{"compound": "SrCuFeB₂", "space_group": "I4̄m2", "method": "r²SCAN", "theoretical band gap [eV]": 0.00}
{"compound": "BaZnO₂", "space_group": "Cmcm", "system": "-1% biaxial strain parallel to (001)", "method": "DFT-LDA", "theoretical band gap [eV]": 2.54}
{"compound": "FrGaO2", "space_group": "I-42d", "method": "HSE", "theoretical band gap [eV]": 4.50}
{"compound": "LiZnCl₃", "space_group": "Cmc2₁", "method": "HSE06+D3(BJ)", "theoretical band gap [eV]": 5.87}
{"compound": "BaSr2Pb3Se6", "space_group": "C2/m", "method": "EV93", "theoretical band gap [eV]": 2.03}
{"compound": "RhAl₇", "space_group": "P4/mmm", "method": "HSE", "theoretical band gap [eV]": 0.00}
{"compound": "Hf₄Si₂CN", "space_group": "P3̄m1", "method": "optB86b-vdW", "theoretical band gap [eV]": 0.00}
{"compound": "Sr2Ag4AlPbGe2", "space_group": "C2", "method": "GGA-PBEsol", "theoretical band gap [eV]": 0.00}
{"compound": "ZrPd₂O₆", "space_group": "P3̄1m", "method": "HSE", "theoretical band gap [eV]": 2.74}
{"compound": "Zn₄Se₂STe", "space_group": "Pm", "method": "HSE", "theoretical band gap [eV]": 2.27}
{"compound": "Nb₄N₄S₃O", "space_group": "P1", "method": "r²SCAN", "theoretical band gap [eV]": 0.00}
{"compound": "Zr₆PtBi₂", "space_group": "P6̄2m", "method": "GGA-PBEsol", "theoretical band gap [eV]": 0.00}